With r2SCAN+rVV10//rev-vdW-DF2, we obtain for the reaction MoH2Cp2* → MoH2(cyclo[CCHCHCHCH])(Cp)* + H* on Mo(110) (remark: this method puts whole depositions too far uphill; an adsorbate's ring lies on the surface, and has nearly left its metal) a reaction energy (each species adsorbed separately) of -0.84 eV.
Calculations on an In atom (neighbours O at 2.11, 2.12, 2.14 and 2.18 Å; H at 1.98 Å; nearest metal Ga at 3.18 Å; 1.98 Å from the defect) at an O vacancy holding one H (charge 0; as H on metal; the missing O was bonded to 1 In, 1 Ga and 1 Zn; nearest metals Zn at 1.7 Å, Ga at 2.0 Å, In at 2.6 Å, Ga at 3.1 Å and Ga at 3.3 Å) in amorphous indium gallium zinc oxide with an atomic ratio of In:Ga:Zn = 1:2:1 with LAK on r2SCAN geometries (remark: a learned potential made the glass; it may ionize in a larger cell; this form is never the stable one in HSE06) yield a net s spin on the atom (in its PAW sphere) of 0.035 electrons, a net p spin on the atom (in its PAW sphere) of 0.020 electrons and a net d spin on the atom (in its PAW sphere) of 0.005 electrons.
With HSE06, we obtain for C interstitial near the amorphous Al2O3/amorphous InGaZn4O7 interface (5.7 Å into the amorphous InGaZn4O7 from interface 2, bonded to 3 O at charge +4, bonded to 1 In + 2 O at charge +2) (remark: one site in one model; its depth differs with its charge) a net spin moment (charge state +3) of 1 μB, a length of the C atom's shortest bond, to O (charge state +3) of 1.224 Å, an intrinsic atomic orbital (IAO) charge of the C atom (charge state +3) of 0.47 e and a largest Hirshfeld spin of one atom, on C (charge state +3) of 0.52 μB.
With r2SCAN, we obtain for Al/H co-doped HfO2 (antipolar o-phase, Pbca, 6.25% Al on cation sites, 3.12% H on anion sites) (0 GPa, Hf30Al2O62H2 quasirandom supercell, single configuration) (remark: not checked against measurements) an energy relative to the polar Pca21 phase of 5.1 meV per formula unit.
Calculations on tin incorporated on the aluminum sublattice in aluminium nitride (charge 0, spin 1/2, about Cs symmetry, nucleus: N with 3 Al at 1.89 to 1.91 Å and 1 Sn at 2.10 Å, 2.1 Å from the atom with the most spin) with PBEsol on HSE06 geometries (remark: this charge is never the stable one) yield an isotropic ¹⁴N hyperfine coupling a of 17.8 MHz, an axial ¹⁴N hyperfine coupling b (A∥ = a + 2b) of 0.96 MHz, a quadrupole coupling eQVzz/h of ¹⁴N of 1.44 MHz and a net spin on the atom (in its Voronoi cell) of 0.022 electrons.
With r2SCAN + transition-state theory with a kT/h prefactor, we obtain for an O vacancy near the interface of Al2O3 on Al0.25Ga0.75N(0001) (1.1 Å into the amorphous Al2O3 from interface 1, the Ga face, (0001), of Al0.25Ga0.75N against Al2O3, total charge +2, reaction: H in the O vacancy + H on a nearby anion → the vacancy + H2) (remark: one path at one site in one model; the reactants have a lower arrangement; not checked against measurements) a log10 of the zero-point-corrected forward rate per second (at 125 °C) of 8.7 and a log10 of the zero-point-corrected forward rate per second (at 400 °C) of 10.6.
With PBEsol, we obtain for t-phase HfO2 (space group P42/nmc) with 3.12 cation% Ca and 3.12 cation% Mo (0 GPa, Hf30CaMoO64 quasirandom supercell, single configuration) (remark: the same calculation in r2SCAN+rVV10 missed its lab check) an energy relative to the polar Pca21 phase of 43.1 meV per formula unit.
Calculations on the gas-phase TS for protolytic formation of NbFI4 from NbF2I3 and HI with release of HF (singlet reaction channel) with ωB97X-D3(BJ) yield a magnitude of the imaginary frequency of 855 cm-1 and a total Hirshfeld charge on the first reactant's atoms of -0.04 e.
Calculations on interstitial In near the interface of amorphous HfO2 on amorphous In3GaZn2O8 (2.3 Å into the amorphous In3GaZn2O8 from interface 1, bonded to 5 O at charge +3, bonded to 1 In + 4 O at charge +1) with HSE06 (remark: one site in one model; one charge is only metastable; the glass itself may hold the carrier; includes a wider rearrangement of the stack; this method missed its lab check) yield a transition level above valence band of amorphous In3GaZn2O8 (+3/+1) of 2.33 eV, a transition level below conduction band of amorphous In3GaZn2O8 (+3/+1) of -0.07 eV, a transition level above valence band of amorphous HfO2 (+3/+1) of 2.66 eV and a transition level below conduction band of amorphous HfO2 (+3/+1) of 2.90 eV.
With harmonic transition-state theory on optB88-vdW//rev-vdW-DF2, we obtain for the reaction SiH3Cl* → SiH2Cl* + H* on Si-terminated C54-TiSi2(111) precovered with 15.4 F per nm² (1.36 nm² cell) (remark: the same calculation in rev-vdW-DF2 missed its lab check on clean surfaces' barriers; the surface itself rearranges; the layer rearranges into a lower form than its reference; the layer has a lower arrangement that the search missed; the barrier may be too high, as the path starts above the reactants' lowest state; counts from the reactant's rearranged layer; the top may be too high, as its layer is in a higher form than the reactant's; may include a further rebuilding of the surface) a log10 of the forward rate constant in s⁻¹ (200 °C) of -12.6, a log10 of the forward rate constant in s⁻¹ (300 °C) of -8.6 and a log10 of the forward rate constant in s⁻¹ (400 °C) of -5.7.
With r2SCAN+rVV10 on r2SCAN geometries, we obtain for the recoil ejection of F from the surface of initially bare diamond(100), with symmetric dimers (2×1), then modified (added F: 15.8 per nm²) (PKA: outermost F with 1 F–C bond to the surface, direction: outward normal, cell: 1.01 nm², temperature: 0 K) (remark: the same calculation in r2SCAN missed its lab check on differences between elements' cohesive energies) a frozen-atom removal energy (to take neutral F far away with every atom frozen) of 4.84 eV.
With ωB97M-V/SMD//B3LYP-D4, we obtain for the third transition state in the aqueous cleavage of the Si-O bond of Si(OH)3-OB(OH)3⁻ (a cluster model of borosilicate glass) by F⁻ with NH4⁺ (3 further explicit waters, etchant at 1 mol/L, its parts already together, associative path; at this point: Si-O breaks) a Si-O Wiberg bond order (bond to the leaving group) of 0.23, an intrinsic atomic orbital charge on the central Si of 1.93 e and an intrinsic atomic orbital charge on the leaving O of -0.77 e.